Computed values

C_Si at the (114)[1-10] symmetric tilt grain boundary in C11b WSi₂, on a Si site at a distance of 0.2 Å from the grain boundary plane, 1 solute atom per 0.82 nm² of boundary
functional: r2SCAN meta-GGA
remark: not checked against measurements; the solute relaxes over 1 Å off that site
solute segregation energy, referenced to a substitutional site in bulk WSi₂ (negative values favour segregation): -2.15 eV